Computed values

r2SCAN predicts that the (11-20) surface of Ni3GeSi [P-6m2] (5.7 Å film) has a surface energy γ of 1.7 J/m^2.